Simulation summary

Compound; Symmetry; Case; Method; Remark; Surface energy per unit area [J m⁻²]
In₂GaSb₃; Imm2; (100) face, 9.0 Å film; GGA-PBEsol; -; 0.47
InGaAlP₃; Imm2; (010) face, 5.9 Å film; GGA-PBEsol; -; 0.90
rhombohedral elemental antimony; -; (112̄0) face, 8.8 Å film; WC; doubtful: it includes the strain energy of another functional's geometry; 0.44
CoNi₂Si₆; P3̄m1; (101̄0) face, 9.8 Å film; PET-OMat-S (machine-learned potential); -; 1.47
D019 WCo3; P63/mmc; (0001) surface, 6.1 Å film; GGA-PBE; doubtful: it includes the strain energy of another functional's geometry; 3.01
HfZrC2; R-3m; (10-10) surface, 3.8 Å film; PET-OMat-S (machine-learned potential); -; 2.67
Fe2Ni3; Immm; (001) surface, 19.0 Å film; LDA; doubtful: it includes the strain energy of another functional's geometry; 3.38
rutile manganese(IV) oxide; -; (001) face, 5.7 Å film; GGA-PBEsol; not the ground state; 1.70